{"formula": "trigonal MoO3", "sg": "P31c", "xc": "DD-r²SCANH with spin-orbit coupling", "excess of the least direct gap over the band gap by DD-r2SCANH [eV]": 0.08}
{"formula": "orthorhombic Li3H2F", "sg": "Cmcm", "xc": "DD-r²SCANH", "excess of the least direct gap over the band gap by DD-r2SCANH [eV]": 0.51}
{"formula": "Ge2SiH", "sg": "R-3m", "xc": "DD-r²SCANH with spin-orbit coupling", "excess of the least direct gap over the band gap by DD-r2SCANH [eV]": 0.00}
{"formula": "trigonal Li2Mg5Ge2Te8", "sg": "P-3m1", "xc": "DD-r²SCANH with spin-orbit coupling", "excess of the least direct gap over the band gap by DD-r2SCANH [eV]": 0.15}